* freestanding (010)-oriented ZrO2 thin film 6 cation layers thick, cut from the ferroelectric orthorhombic Pca2_1 phase, polar axis [001], H2O-covered surfaces (4 H2O/27 Å² each): LDA on r²SCAN+rVV10 geometries (remark: not checked against measurements; some molecules are loosely bound and turn easily; sensitive to the arrangement of H) absolute vacuum-level difference between the two surfaces 1.38 eV
* beta-gallium oxide (C2/m, monoclinic), Ga-site Cr (Cr_Ga), charge 0, spin 3/2, on the Ga site with 6 O at a mean 2.00 Å, about Cs symmetry, nucleus: Cr with 6 O at 1.96 to 2.04 Å, part of the defect and with the most spin: r²SCAN on HSE06 geometries (remark: transition-metal guests' couplings missed their lab check; the orbital term is left out, and may be large; in a test radical the isotropic part was over 25% off the all-electron value) A_iso(⁵³Cr) 28.0 MHz, b(⁵³Cr) (hyperfine convention A∥ = a_iso + 2b) -0.71 MHz
* shorted parallel-plate capacitor made of (0001)-oriented WZ Al0.67Sc0.33N and (001)-oriented, aluminum-terminated IrAl electrodes, single-domain ordered alloy film of 8 cation planes, less abundant cation in zigzag chains, atomically sharp contacts to CsCl-type IrAl strained to the film: PBEsol on r²SCAN+rVV10 geometries (remark: not checked against measurements; the electrode is strained by up to 5.7%; a band edge may be pinned at the Fermi level) out-of-plane internal field E_int in the film (positive if parallel to the polarization) 6.4 MV/cm
* the gas-phase dissociative ionization e⁻ + Hf(NH2)3(NMe2) → Hf(NH2)2(NMe2) + NH2⁺ + 2 e⁻: ωB97M-V//ωB97X-D3(BJ) (remark: not checked against measurements) thermodynamic energy threshold E_thr at 0 K 15.73 eV
* CNH(ads) → NH(ads) + C(ads) on Al-terminated RuAl(100): harmonic transition-state theory on rev-vdW-DF2 (remark: this method missed its lab check on barriers) base-10 logarithm of the forward reaction rate constant in s⁻¹ at 200 °C 0.8, base-10 logarithm of the forward reaction rate constant in s⁻¹ at 300 °C 3.0, base-10 logarithm of the forward reaction rate constant in s⁻¹ at 400 °C 4.5, base-10 logarithm of the per-site reverse rate constant in s⁻¹ at 300 °C and unit coverages 4.8
* amorphous 2:2:1 indium-gallium-zinc oxide, In atom (with a share of the trapped electrons; neighbours O at 2.18, 2.23, 2.27, 2.29 and 2.42 Å; nearest metal Ga at 2.64 Å; 2.75 Å from the defect) at interstitial H (charge -1; as a hydroxyl; nearest metals Zn at 2.3 Å, Ga at 2.4 Å, Ga at 2.4 Å, In at 2.8 Å and In at 2.9 Å): LAK ΔSCF on r²SCAN geometries (remark: not checked against measurements; a learned potential made the glass; it may ionize in a larger cell; metals trap two of the electrons, and in HSE06 such forms are almost never as stable as charge +1; without the cell's charged background, about 0.2 eV higher per unit of positive charge) In 3d core-level binding energy shift relative to the In average in the defect-free film -0.42 eV
* (0001) surface of β-Si3N4 terminated by OH (6.0 nm⁻²) and NH (6.0 nm⁻²), etch step (*N)2(*NH)Si(OH) + HCl(g) → (*N)2SiCl(OH)···*NH2 (HCl adding across the Si-N back bond (to *NH)), cell area 1.50 nm²: rev-vdW-DF2//r²SCAN+rVV10 (remark: not checked against measurements; the surface is metastable, as it has a lower form) adsorption energy E_ads before reaction (negative = exothermic) -0.34 eV, ΔE_rxn (separated reactants → product, best site found) 1.09 eV
* amorphous In-Ga oxide (In:Ga = 1:1), O atom (bonded to 2 In and 1 Ga at 1.83 to 2.15 Å), defect-free, quenched sample 3: r²SCAN with semicore states (remark: such values missed their lab check; a learned potential made the glass) ¹⁷O C_Q 4.71 MHz
* gaseous W(NH2), name: amidotungsten: binary-encounter-Bethe (BEB) theory on Hartree-Fock orbitals with an ωB97M-V threshold (remark: not checked against measurements; Hartree-Fock's electronic state may differ from DFT's; a ground state's spin is unsure) maximum total electron-impact ionization cross section 8.60 Å², E(σ_max) for electron-impact ionization 61 eV
* reaction of adsorbed NH3 with adsorbed Br to form adsorbed NH2 and adsorbed HBr on the Si-terminated (10-12) facet of TaSi2: harmonic transition-state theory on rev-vdW-DF2 (remark: this method missed its lab check on barriers) log10 k_fwd (s⁻¹ per site, unit coverages) at 200 °C 0.1, log10 k_fwd (s⁻¹ per site, unit coverages) at 300 °C 2.4, log10 k_fwd (s⁻¹ per site, unit coverages) at 400 °C 4.0, base-10 logarithm of the per-site reverse rate constant in s⁻¹ at 300 °C and unit coverages 8.1
* molybdenum (110) surface, bare before adsorption, with 7.2 × 10¹⁴ S atoms/cm² adsorbed, 0.84 nm² supercell: rev-vdW-DF2//r²SCAN+rVV10 (remark: r2SCAN+rVV10 missed its lab check on level shifts) WF 5.23 eV, Δφ vs. the unmodified surface 0.45 eV
* O at the Rh(111)/β-Si3N4(0001) coincidence interface, substituting for Rh on the interface plane, one solute atom per 1.56 nm², matched at 25:3 surface cells, rotated by 30°, Si3N4 strained by 2% and 2%: r²SCAN (remark: not checked against measurements; an idealized interface, with no sites tried inside the Si3N4; the solute relaxes over 1 Å off that site) segregation energy from interstitial solution in bulk rhodium (negative when the solute is bound) -2.29 eV